{"compound": "cyclo[C(CH3)(SiH2)CHCHCHCH](ads) → MeCp(ads) + SiH2(ads) on ZrSi2(021) with Si termination (c < a < b setting)", "method": "rev-vdW-DF2", "d(C–Si) at the transition state for the bond being cleaved [Å]": 2.50, "rigid-slab imaginary frequency at the first-order saddle point, given as a positive number [cm-1]": 203, "net atomic Bader charges summed over the adsorbate in the transition state [e]": -0.78, "zero-point energy contribution to the forward activation barrier [eV]": -0.04}